DFT results

[rev-vdW-DF2] CsCl-type TmCd [Pm-3m]: vL = 3.32 km s⁻¹, transverse acoustic velocity = 1.75 km s⁻¹, Debye temperature TD = 195 K
[r²SCAN+rVV10] Eu2O2(SO4) [C2/c]: vL = 5.44 km s⁻¹, transverse acoustic velocity = 2.79 km s⁻¹, Debye temperature TD = 401 K [measured: Debye temperature = 360 K (powder, calorimetric, common value for Y, La and Eu compounds, +/-50 K, heat-pulse calorimetry)]